r2SCAN+rVV10 predicts that a substrate-free ZrO2 film 5 cation layers thick, cut parallel to the (111) plane of the non-polar Pbcn crystal (reference cell for hkl: 5.0 × 5.6 × 5.2 Å, adsorbate loading per face: 1 HF per 48 Å²) (remark: not checked against measurements; the Pbcn crystal isn't quite a minimum; the bare film is only metastable; it may have no barrier to the lower form; sensitive to the arrangement of H; only metastable) has an IP − IP_bare (each from the bulk valence band edge and averaged over both faces) of 0.05 eV.
r2SCAN+rVV10 gives a free-standing (101) film of 6 cation layers cut from polar orthorhombic (Pca21) Hf0.5Zr0.5O2 (polar axis c, Hf and Zr in alternate planes, with 3 H2O taken up on each face and 1 × (H⁺ taken off on the positive face and H⁺ added on the negative face) per 37 Å² cell) (remark: not checked against measurements; the bare film is only metastable; sensitive to the arrangement of H) an IP − IP_bare (each from the bulk valence band edge and averaged over both faces) of -0.83 eV.
r2SCAN+rVV10 gives a freestanding (001)-oriented film of θ-phase Al2O3 (C2/m, 6 cation layers thick) (Miller indices referred to a 11.8 × 2.9 × 5.6 Å cell, 2×1 surface cell, 1 NH3 adsorbed per 34 Å² cell on each surface) (remark: not checked against measurements; sensitive to the arrangement of H) an IP − IP_bare (each from the bulk valence band edge and averaged over both faces) of -3.10 eV.
HSE06 on r2SCAN+rVV10 geometries predicts that a free-standing (101) film of 8 cation layers cut from polar orthorhombic (Pca21) HfO2 (polar axis c, with 1 H2O taken up on each face and 1 × (H⁺ taken off on the positive face and H⁺ added on the negative face) per 36 Å² cell) (remark: not checked against measurements; the bare film is only metastable; sensitive to the arrangement of H) has an IP − IP_bare (each from the bulk valence band edge and averaged over both faces) of -0.28 eV.